First-principles data

Li3Fe3TeO8 (No. 166), +1.6% [0001] uniaxial strain, lateral dimensions fixed by r²SCAN+rVV10 (remark: doubtful) → average DOS within approximately ±0.4 eV of the Fermi level 0.235 states/eV per atom, spin polarization P close to the Fermi level -99.98 %